Calculated properties

## diamond cubic Si (Fd-3m), S on Si's site, charge +2
DFT-PBEsol results
remark: from a small supercell, whose images affect the defect strongly
S–Si interatomic distance (4 closest Si neighbours): 2.42 Å
force constant k of the S–Si stretch (4 nearest Si atoms): 1.7 eV/Å²

## antimony substituting for a single silicon atom 3.1 Å beneath the nickel-terminated (100) surface of delta-Ni2Si, c > a > b cell setting
rev-vdW-DF2 results
remark: this method missed its lab check on pure metals; the clean slab may be magnetic
substitutional impurity formation energy (μ_Sb set by gaseous SbH3 minus 3/2 H2, μ_Si by bulk solid Si): 0.37 eV

## Ga dangling bond back-bonded to three N atoms near the interface of Si3N4 on the polar faces of GaN, 0.6 Å into the GaN from interface 1, the Ga face, (0001), of GaN against Si3N4, total charge 0, reaction: among the atoms of Ga-H + HF, a step that breaks Ga-H, Ga-F, Si-F and N-H and forms Ga-F and H-H
r²SCAN+rVV10 + transition-state theory with a kT/h prefactor results
remark: one path at one site in one model; a more direct path may be much lower; not checked against measurements
log10 of the ZPE-corrected forward rate constant in s⁻¹ at 125 °C: -5.1
log10 of the ZPE-corrected forward rate constant in s⁻¹ at 400 °C: 2.5
zero-point-corrected log10 of the reverse reaction rate in s⁻¹ at 125 °C: -0.3
zero-point-corrected log10 of the reverse reaction rate in s⁻¹ at 400 °C: 5.3

## thermal atomic layer deposition of molybdenum on Mo(110) from Mo(η3-allyl)Cp(CO)2 with N2H4 as the co-reactant, doses: 10 Pa for 2 s then 100 Pa for 10 s, with 5 s purges
a mean-field microkinetic model on rev-vdW-DF2 (worse than guessing on published processes) results
remark: this model missed its lab check; the precursor already loosens a ligand as it lands; the model has no sink for the precursor's carbon, so any that stays limits growth; saturation is unsure, as dense layers rebuild the surface; no growth of Mo, with solid C favoured; that may be false, as this functional puts deposition too far uphill
net Mo deposition per ALD cycle at 200 °C: 0.00 atoms/nm²
net Mo deposition per ALD cycle at 300 °C: 0.00 atoms/nm²

## amorphous SiO2 with 4.1 OH per nm², band of the O-H stretch of weakly hydrogen-bonded OH bonded to Si (2 modes per cell) at the reacting site after the step O-H* + O-MoCl4* → (O)2MoCl3* + HCl (earlier: MoCl5 binds at O-H and loses Cl as HCl), 1.5 nm² cell
r²SCAN+rVV10 results
remark: not checked against measurements; one small patch, and a learned potential made the glass; the product may have lower forms
IR intensity per cell with the field normal to the surface: 97 km/mol

## a-InGaZnO4 obtained at a quenching rate of 270 K ps⁻¹, In atom (with a share of the trapped electrons; neighbours O at 2.17, 2.23, 2.35 and 2.37 Å; nearest metal Ga at 2.71 Å; 1.99 Å from the defect) at an O vacancy (charge 0; the missing O was bonded to 1 In and 2 Ga; nearest metals Ga at 1.7 Å, In at 2.0 Å, Ga at 2.1 Å, Ga at 3.0 Å and Zn at 3.3 Å)
DFT-r2SCAN results
remark: not checked against measurements; a learned potential made the glass; with the core hole its sign may differ
initial-state In 1s binding energy relative to the average for indium in the defect-free film: 0.58 eV
In 1s binding energy shift in the initial-state approximation, relative to the same atom without the defect: -0.02 eV

## amorphous Al2O3 with 7.2 OH per nm², N atom (in C12H33HfN4; bonded to 2 C and Hf; one of 3 alike) of reacted Hf(NEtMe)4 (turned into C12H33HfN4 (with H from the slab, on O)), coverage 0.45 per nm²
PBEsol ΔSCF on r²SCAN+rVV10 geometries results
remark: its lab check passed, but had no case like this; one small patch, and a learned potential made the glass; the surface is metastable, as it has a lower form; other products may be lower
N 1s binding energy (referenced to the vacuum level of the adsorbate-free surface, calibrated to one measured line): 403.01 eV

## clean (110) facet of W, reaction Al(iBu)3 → Al(iBu)2* + iBu* (Al(iBu)3 = triisobutylaluminium), 1.48 nm² surface unit cell
r²SCAN+rVV10 results
remark: this method missed its lab check on barriers
surface reaction barrier starting from the adsorbed state: 0.07 eV
ΔE‡ relative to the separated reactants: -3.03 eV

## wurtzite ZnO containing 8.33 at.% strontium relative to total cations, cell and ions relaxed to zero stress, single Zn44Sr4O48 SQS cell
r²SCAN+rVV10 results
remark: the same calculation in HSE06 missed its lab check
calculated E_gap (counting any defect levels): 1.39 eV

## m-HfO2, interstitial N atom, chemical potentials referenced to the elemental phases
r²SCAN with HSE06 band edges results
remark: a lower state may be missing; not checked against measurements
defect formation enthalpy with the Fermi energy at midgap: 4.43 eV
most stable charge state with the Fermi level at midgap: -1 e

## Ge (No. 227), Lomer edge dislocation with an Cu interstitial, Burgers vector 1/2⟨110⟩, line along ⟨110⟩, glide plane (001), core structure: 5/7 ring, one defect per 16.1 Å of line
HSE06 on r²SCAN geometries results
remark: the same calculation in r2SCAN missed its lab check in Si; an electronic state is unsure; the crystal between the cell's cores is strongly sheared
dislocation binding energy for a Fermi level 0.05 eV above the valence band maximum, positive if attractive: 0.37 eV
dislocation binding energy for a Fermi level 0.14 eV above the valence band maximum, positive if attractive: 0.37 eV

## gas-phase reaction Ni(CH2CHCH2)Cp → NiHCp + CH2CCH2
ωB97M(2)//PBE0-D3(BJ) results
remark: the same calculation in ωB97M-V missed its lab check on main-group barriers; the saddle lies below the separated products; a bond opens before this saddle, over an unknown barrier; the products need a change of spin
ΔH‡ at 298 K for one step: 140.7 kJ mol⁻¹